First-principles data

According to transition-state theory on optB88-vdW//r²SCAN+rVV10, the reaction O-H* + HfCp(OMe)3 → O-Hf(C5H5)(OMe)2* + MeOH (HfCp(OMe)3 = (cyclopentadienyl)trimethoxohafnium) on a-SiO<sub>2</sub> (4.1 OH/nm²) (cell footprint 1.45 nm², gas pressure set to 10 Pa) (remark: r2SCAN+rVV10 missed its lab check on sticking probabilities; one patch of a glass that a learned potential made; the slab has a lower form) has a log10 of the net rate per site in s⁻¹ at 150 °C, ignoring competing reactions of 4.1, a log10 of the net rate per site in s⁻¹ at 250 °C, ignoring competing reactions of 4.1, a log10 of the net rate per site in s⁻¹ at 350 °C, ignoring competing reactions of 4.0 and a log10 of the net rate per site in s⁻¹ at 450 °C, ignoring competing reactions of 3.2.